{"formula": "hexagonal NbWTe4", "sg": "P-6m2", "case": "neutral W-on-Te antisite (next to 3 Nb), 24-atom supercell", "xc": "rev-vdW-DF2", "mean outward shift of the defect site's first shell of neighbours [Å]": -0.203, "largest shift of a host atom [Å]": 0.216}
{"formula": "orthorhombic ordered Sn0.5Ge0.5O2", "sg": "Pmn2_1", "case": "Sb incorporated on the Sn sublattice, 1 out of 4", "xc": "PET-OMat-S (machine-learned potential)", "substitution energy [eV]": 1.26}
{"formula": "LiH", "sg": "Fm-3m", "xc": "HSE03", "theoretical band gap [eV]": 3.78}
{"formula": "SrCu4As2", "sg": "R-3m", "case": "Lu substituting for Sr, 1 in 4", "xc": "PBEsol", "density of states within about 0.4 eV of the Fermi level [states/eV per atom]": 0.221}
{"formula": "tetragonal Li2CaSiO4 (100) surface", "sg": "I-42m", "case": "10.0 Å thick layer", "xc": "BLYP+D3(BJ)", "ionization energy [eV]": 6.60}
{"formula": "rock-salt HfN", "sg": "Fm-3m", "case": "(110) surface, 12.8 Å film", "xc": "PBEsol", "remark": "doubtful: it includes the strain energy of another functional's geometry", "surface energy [J/m2]": 3.04}
{"formula": "InGa6AlN8", "sg": "Pm", "case": "neutral N vacancy (site 8 of 8), 32-atom cell, from the pure elements", "xc": "r2SCAN+D3(BJ)-ATM", "remark": "doubtful: it includes the strain energy of another functional's geometry", "formation energy [eV]": 4.61}
{"formula": "monoclinic PdNiGeSi", "sg": "Pm", "case": "neutral Ge-on-Pd antisite (site 1 of 2), 32-atom simulation cell, with respect to the elemental phases", "xc": "PBEsol", "formation energy [eV]": 2.76}
{"formula": "rhombohedral MnTiI6", "sg": "R3", "case": "two-dimensional structure, layer number N = 1", "xc": "rev-vdW-DF2", "formation energy [eV/atom]": -0.85}
{"formula": "trigonal ZrSeTe", "sg": "P3m1", "case": "two-dimensional structure, 3 layers thick", "xc": "WC", "density of states within about 0.2 eV of the Fermi level [states/eV per atom]": 0.257}
{"formula": "orthorhombic CoNiSi (100) surface", "sg": "Pmn2_1", "case": "3.7 Å thick layer", "xc": "PBE", "work function [eV]": 4.70}
{"formula": "rhombohedral NiO", "sg": "R-3m", "case": "neutral Li interstitial, 28-atom supercell", "xc": "AM05", "remark": "doubtful: the moment doesn't fit the electron count, so bands are partly filled on this k-mesh", "theoretical gap between filled and empty levels [eV]": 0.000}
{"formula": "orthorhombic TiTaSi4 (110) surface", "sg": "F222", "case": "8.3 Å thick layer", "xc": "PBE", "mean distance to the nearest neighbour [Å]": 2.523, "distance between the film's outermost nuclei [Å]": 7.298, "shortest distance between two atoms [Å]": 2.484}
{"formula": "trigonal TiS2", "sg": "P-3m1", "xc": "PBE+D3(BJ)", "remark": "doubtful", "density of states within about 0.2 eV of the Fermi level [states/eV per atom]": 0.179}
{"formula": "hexagonal ordered W0.5Mo0.5Se2", "sg": "P-6m2", "case": "neutral Mo-on-W antisite, biaxially strained by +0.75% in the (0001) plane, supercell of 24 atoms, pure-element chemical potentials", "xc": "PET-OMat-S+D3(BJ) (machine-learned potential)", "formation energy [eV]": -0.37}
{"formula": "monoclinic AgCu (001) surface", "sg": "C2/m", "case": "12.9 Å thick layer", "xc": "vdW-DF-C09", "work function [eV]": 4.39}
{"formula": "tetragonal Ba2TaZrO6", "sg": "P4/mmm", "case": "neutral Ba vacancy defect, 30-atom supercell", "xc": "optB88-vdW", "density of states within about 0.4 eV of the Fermi level [states/eV per atom]": 0.094}
{"formula": "rhombohedral InGaPSb", "sg": "R3m", "xc": "PET-MAD-S 1.6 (machine-learned potential)", "volume [Å³/atom]": 27.4}
{"formula": "HfGeO4", "sg": "Cmmm", "case": "F substituting for O (next to 1 Ge and 2 Hf), under -0.8% of biaxial strain in the (010) plane (on the ordered crystal's own axes), 25% F", "xc": "PBEsol", "lattice constant a [Å]": 6.448, "lattice constant b [Å]": 6.635, "lattice constant c [Å]": 3.019, "mean distance from the doped site to its 3 nearest neighbours [Å]": 2.077, "change in volume per atom [%]": -0.052}
{"formula": "tetragonal CuPt (110) surface", "sg": "P4/mmm", "case": "3.9 Å thick layer", "xc": "LDA", "work function [eV]": 5.69}
{"formula": "tetragonal ordered Ga0.8Al0.2As (100) surface", "sg": "I-4", "case": "18.0 Å thick layer", "xc": "PET-OMat-S+D3(BJ) (machine-learned potential)", "surface energy [J/m2]": 1.08}
{"formula": "monoclinic PtPd2Hg (010) surface", "sg": "C2/m", "case": "7.3 Å thick layer", "xc": "PBE", "density of states within about 0.2 eV of the Fermi level [states/eV per atom]": 1.112}
{"formula": "monoclinic W2MoSiGe5", "sg": "C2", "xc": "r2SCAN+D3(BJ)-ATM", "formation energy [eV/atom]": 0.03}
{"formula": "Si2N2O", "sg": "Cmc21", "case": "neutral Si interstitial, 30-atom cell, from the pure elements", "xc": "r²SCAN", "remark": "doubtful: it includes the strain energy of another functional's geometry", "formation energy [eV]": 5.86}